[AM05] rhombohedral Cl6 Cs1 In2 La1 in R3: hole mass (harmonic mean over directions) = 1.432 m_e
[PBEsol] cubic Be6 Cd1 Hg1 Te8 in F-43m: hole mass (harmonic mean over directions) = 0.273 m_e, shear modulus (Hill average) = 28.33 GPa, Young's modulus (Hill average) = 72.52 GPa, elastic constant C11 = 82.46 GPa, elastic constant C12 = 41.26 GPa
[r²SCAN+rVV10] trigonal As1 Br1 Se1 in P3m1: hole mass (harmonic mean over directions) = 0.707 m_e, median energy of the optical transitions = 3.556 eV
[TM] rhombohedral C2 Ca1 O6 Pb1 in R-3: hole mass (harmonic mean over directions) = 2.895 m_e, median energy of the optical transitions = 7.633 eV
[rev-vdW-DF2] triclinic C12H12Cl4N2Pd in P-1 (remark: doubtful): hole mass (harmonic mean over directions) = 2.674 m_e
[LDA] monoclinic Al3 Cd2 Ga1 Te8 in C2: hole mass (harmonic mean over directions) = 0.323 m_e
[PBEsol] hexagonal Cs1 F1 Ge1 O3 Pb1 in P-6m2: hole mass (harmonic mean over directions) = 0.912 m_e
[r²SCAN] tetragonal Cd1 Pb4 S4 Te1 in I4/m, uniaxial strain ε = -0.5% along [100] (remark: doubtful): hole mass (harmonic mean over directions) = 0.390 m_e
[MS2] half-Heusler TiPtGe: hole mass (harmonic mean over directions) = 0.645 m_e
[rev-vdW-DF2] triclinic As2 F12 Zn1 in P-1 (remark: doubtful): hole mass (harmonic mean over directions) = 5.457 m_e
[TASK] tetragonal Ag2 Bi2 O2 S1 Se1 in P4mm: hole mass (harmonic mean over directions) = 0.524 m_e
[r²SCAN+rVV10] Mg2AgAlTe4 in I-42m, -1.5% biaxial strain in the (100) plane, other dimensions held: hole mass (harmonic mean over directions) = 0.466 m_e, energy relative to the unstrained cell = 4.337 meV/atom, mean in-plane stress, positive in tension = -1.491 GPa
[AM05] Sn2BO3Br in P321: hole mass (harmonic mean over directions) = 1.019 m_e, shear modulus (Hill average) = 15.11 GPa, Young's modulus (Hill average) = 39.31 GPa, elastic constant C11 = 76.00 GPa, elastic constant C12 = 46.27 GPa
[rev-vdW-DF2] tetragonal F2 Na4 Sr1 Te2 in P4/mmm, at a pressure of 1 GPa (remark: doubtful: the gap is so narrow that the bands may be inverted): hole mass (harmonic mean over directions) = 1.004 m_e
[PBEsol] rhombohedral O8 Sr3 Ta2 in R-3m, uniaxial strain ε = -2% along [1-100] (remark: doubtful: the cells may differ in a second way, such as a distortion that only some of them made, so their differences needn't come from the stated change): hole mass (harmonic mean over directions) = 2.206 m_e, energy relative to the unstrained cell = 1.214 meV/atom, uniaxial stress, positive in tension = -1.454 GPa
[TASK] Zr3Pt4P4 in I-42m: hole mass (harmonic mean over directions) = 0.278 m_e